First-principles data

AuAsO4 (C2/c) by DD-r2SCANH with spin-orbit coupling -> excess of the smallest direct bandgap over the fundamental bandgap at the DD-r2SCANH level 0.07 eV
YRhAg (Cmcm) by r²SCAN -> heat of formation -0.54 eV atom⁻¹